First-principles data

[DFT-r2SCAN] As4 B1 Ga2 In1 (space group R3m, #160), (112̄0) surface plane, 9.8 Å thin film: ionization potential = 4.91 eV
[HISS] Al1 As2 Ga2 N1 (space group Cm, #8), (010) surface plane, 3.7 Å thin film: ionization potential = 6.38 eV
[TPSS] Li1 Na1 Te1 (space group Pnma, #62), (010) surface plane, 9.1 Å thin film: ionization potential = 4.62 eV
[DFT-r2SCAN] As1 I1 Sr2 (space group R3̄m, #166), (112̄0) surface plane, 9.1 Å thin film: ionization potential = 3.55 eV
[HISS] Ba1 Cs2 I4 (space group C2/m, #12), (010) surface plane, 10.2 Å thin film: ionization potential = 6.56 eV
[r2SCAN+D3(BJ)] Mo3 S10 Ti2 (space group Cm, #8), 2D sheet, 1-layer slab: ionization potential = 6.27 eV
[DFT-PBEsol] NaTlO2 (space group I41/amd), (101) surface, 8.5 Å film: ionization potential = 4.76 eV
[HISS+SOC] Cl1 Cu1 Se2 (space group P2₁/c, #14), 2D sheet, 1-layer slab: ionization potential = 6.76 eV
[DFT-PBEsol] SnGeSeTe (space group R3m), (010) surface, 8.3 Å film: ionization potential = 4.68 eV
[DFT-HSE06] Cu₂O₃ (copper(III) oxide) (space group Fdd2, #43), (010) surface plane, 14.9 Å thin film: ionization potential = 7.87 eV
[DFT-HSE06] Ag2 Sr1 Te2 (space group I4/mmm, #139), (100) surface plane, 8.4 Å thin film: ionization potential = 4.42 eV
[DFT-r2SCAN] Rb2KCoH6 (space group Fm-3m), (110) surface, 5.9 Å film: ionization potential = 2.49 eV
[DFT-PBEsol] KICl₂ (potassium dichloroiodate) (space group P6₃/mmc, #194), (112̄0) surface plane, 12.5 Å thin film: ionization potential = 5.80 eV
[DFT-HSE06] ordered Ga₀.₄Al₀.₆As₀.₈Sb₀.₂ (space group Imm2, #44), (010) surface plane, 4.1 Å thin film: ionization potential = 5.39 eV
[DFT-r2SCAN] Sc1 Se2 (space group P1̄, #2), 2D sheet, 1-layer slab: ionization potential = 6.36 eV
[r2SCAN+D3(BJ)-ATM] YAgS2 (space group P3m1), (11-20) surface, 8.0 Å film: ionization potential = 5.43 eV